At the HSE06 level, Hf2MnPt9 (P4/mmm) (AFM, alternating (100) planes) shows a calculated band gap of 0.00 eV.

At the WC level, K5AgO2Se (P4/mmm) shows a calculated band gap of 1.72 eV.

According to HSE06, UBiTe (P4/nmm) ((001) in-plane biaxial strain of +2%) has a calculated band gap of 0.00 eV.

According to HSE06, Li2Ba2SbBi (P-6m2) (sheared by +3% between the [0001] and [11-20] axes) has a calculated band gap of 1.17 eV.

At the BEEF-vdW level, Ir3PtCu2 (P4mm) shows a calculated band gap of 0.00 eV.

At the LDA level, Al4BAs4Sb (R3m) (cell parameters taken from Ga4BAs4Sb) shows a calculated band gap of 0.00 eV.

At the LDA level, Mg2Al2Se5 (P-3m1) (sheared by +3% between the [1-100] and [0001] axes) shows a calculated band gap of 1.09 eV.

At the HSE06 level, BaSrAl4O8 (P-31m) shows a calculated band gap of 6.21 eV.

According to HSE06, Mg3Nb2O8 (C2/m) (uniaxial strain ∥ [100]: -3%, transverse dimensions constant) has a calculated band gap of 5.90 eV.

According to HSE12, In4Al3Sb4As3 (Imm2) has a calculated band gap of 1.08 eV.

At the HSE06 level, MoWIr4Ga2 (P4/mmm) shows a calculated band gap of 0.00 eV.

According to PBEsol, Ba3ZnP2O (P4/mmm) (3 GPa) has a calculated band gap of 0.21 eV.

According to r2SCAN, TaW5Mo (Fmm2) has a calculated band gap of 0.00 eV.

According to PBEsol, Ag5Pd5Sn2 (Pmmm) (Pmmm chemical order, 67% hetero-pairs) has a calculated band gap of 0.00 eV.

At the r2SCAN level, Sn3P4 (P-43m) (at 2 GPa) shows a calculated band gap of 1.03 eV.

At the r2SCAN level, CoIrF6 (R-3) shows a calculated band gap of 0.00 eV.